Calculated properties

[HSE06+SOC] Al0.125Ga0.875As/In0.25Al0.75P on GaAs(001): conduction band offset ΔEc (positive if lower in the first layer) = -0.151 eV, valence band offset ΔEv (positive if lower in the second layer) = 0.761 eV, calculated bandgap of the first layer = 1.44 eV, calculated bandgap of the second layer = 2.05 eV